When Ga3O4 (P2/m) is calculated with r2SCAN meta-GGA, the bulk elastic modulus is 88 GPa.
When tetragonal HfRu₂Ir₂Ga₃ (I4̄2d) is calculated with r²SCAN+rVV10, the bulk elastic modulus is 243 GPa.